Simulation summary

Q: What does DFT-PBEsol give for hexagonal AlGaIn2O6 (space group P-6m2, hexagonal) (-2.25% (0001) biaxial strain, out-of-plane dimension fixed) (remark: doubtful)?
A: The reciprocal of the direction-averaged inverse hole effective mass is 2.022 m_0.

Task: estimate the DFT (r2SCAN) result for Y2ScInN4 (space group P2/m) (-2.4% biaxial strain in the (001) plane, other dimensions held).
Answer: reciprocal of the direction-averaged inverse hole effective mass 0.487 m_0

Task: estimate the AM05 result for face-centered cubic Pt.
Answer: DOS near EF (about ±0.2 eV) 1.749 states/eV per atom and mean Fermi velocity ⟨vF⟩ 4.415 10⁵ m/s

Q: What does DFT (r2SCAN) give for orthorhombic GaB5As6 (space group Pmm2, orthorhombic) (uniaxial strain ε = -2% along [001])?
A: The V/N is 15 Å³/atom.

Q: What does SevenNet-0 (machine-learned potential) give for tetragonal ordered In0.8Al0.2As (space group I-4, tetragonal)?
A: The GH is 19.57 GPa, the Young's modulus (Voigt–Reuss–Hill average) is 51.42 GPa, the second-order elastic constant C11 is 69.55 GPa, the second-order elastic constant C12 is 33.29 GPa, the second-order elastic constant C13 is 35.45 GPa and the second-order elastic constant C33 is 66.95 GPa.

Q: What does SevenNet-l3i5 (machine-learned potential) give for monoclinic V2CuMnO7 (space group C2, monoclinic)?
A: The GH is 23.09 GPa and the Young's modulus (Voigt–Reuss–Hill average) is 60.08 GPa.

Q: What does PET-OMat-S+D3(BJ) (machine-learned potential) give for BaTiO3 (space group Amm2) (+1.5% biaxial strain in the (010) plane, other dimensions held)?
A: The strain energy per atom is 5.560 meV atom⁻¹ and the average of the two in-plane principal stresses (tension taken as positive) is 4.298 GPa.

Task: estimate the GFN1-xTB (tight binding) result for orthorhombic GeSi4C4Sn (space group Imm2, orthorhombic) (biaxially strained by -1% in the (001) plane).
Answer: V/N 13 Å³/atom